According to RPBE, the (001) surface plane of Au3AgPd4Ni2 (space group Pmma) has an adsorption energy of O by RPBE of 2.58 eV, an adsorption energy of OOH by RPBE of 4.34 eV and an adsorption energy of O less that of OOH by RPBE of -1.76 eV.
According to RPBE, the (001) surface of NaNi34Zn23GaGe5 (space group Cmmm) has an adsorption energy of O by RPBE of -0.36 eV, an adsorption energy of CO by RPBE of -1.79 eV and an adsorption energy of O less that of CO by RPBE of 1.42 eV.